AlF$_3$, F knock-on, 176-atom α-AlF$_3$ supercell at 0 K, 2-fold Al-coordinated recoil atom, direction ≈ [$\bar{1}$010] + 3°, 78° to the nearest bond, b = 0.2 Å for the F atom 3.4 Å ahead, one trajectory, T$_{recoil}$ = 20.6 eV by DFT (r2SCAN) (remark: not checked against measurements) → trajectory's peak potential energy above that of the defect-free crystal 14.32 eV
a-In–Ga–Zn–O with cation ratio In:Ga:Zn = 2:1:3, O atom (bonded to 2 In, 1 Ga and 1 Zn; 3.20 Å from the defect) at an O vacancy holding one H (charge -1; as H on metal; the missing O was bonded to 2 In and 2 Zn; nearest metals In at 1.4 Å, In at 2.3 Å, Zn at 2.4 Å, Zn at 3.1 Å and Zn at 3.1 Å) by LAK on r2SCAN geometries (remark: such values missed their lab check; a learned potential made the glass; it may ionize in a larger cell; metals trap two of the electrons, and in HSE06 such forms are almost never as stable as charge +1) → C_Q(¹⁷O) -2.65 MHz